{"formula": "VLi4O4F", "sg": "P21", "xc": "r²SCAN", "calculated band gap Eg [eV]": 4.57}